First-principles data

According to ωB97M-V/SMD//B3LYP-D4 with no outer waters, [Ba(C6H6O7)(H2O)8] dissolved in water (distorted bicapped square antiprismatic, singlet, ligand bound by 1 alcohol OH and 1 carboxyl O, protonated at carboxyl O and coordinated alcohol O; ligand, in any protonation state: citrate) has a Wiberg index of the barium–carboxyl oxygen bond of 0.04, a Ba–ligand alcohol OH Wiberg bond index of 0.03 and a largest Ba–O(water) Wiberg bond index of 0.04.